{"compound": "interface between OsB₂ and 4H-SiC(0001)", "method": "r²SCAN", "interfacial energy [J m-2]": 1.77}
{"compound": "interface between Nb₃In and diamond(001)", "method": "r²SCAN", "interfacial energy [J m-2]": 3.38}
{"compound": "interface between TiCr₂ and Si(111)", "method": "r²SCAN", "interfacial energy [J m-2]": 0.08}
{"compound": "interface between Ca and GaN(0001)", "method": "r²SCAN", "interfacial energy [J m-2]": -1.34}
{"compound": "interface between ScGa₃ and Ge(110)", "method": "r²SCAN", "interfacial energy [J m-2]": 0.42}
{"compound": "HfAl3 on O-terminated diamond(001)", "method": "r²SCAN", "interfacial energy [J m-2]": -3.55}
{"compound": "interface between ZrB₂ and InAlAs₂(110)", "method": "r²SCAN", "interfacial energy [J m-2]": 1.64}
{"compound": "interface between LaPt₅ and 3C-SiC(001)", "method": "r²SCAN", "interfacial energy [J m-2]": 0.77}
{"compound": "ScNi2Ga on O-terminated diamond(001)", "method": "r²SCAN", "interfacial energy [J m-2]": -4.36}
{"compound": "interface between TaAl₃ and InP(001)", "method": "r²SCAN", "interfacial energy [J m-2]": 0.99}
{"compound": "interface between TiCr₂ and AlGaAs₂(001)", "method": "r²SCAN", "interfacial energy [J m-2]": 0.41}
{"compound": "interface between Ni₂Si and Si(110), with Bi segregation", "method": "r²SCAN", "interfacial energy [J m-2]": 1.24}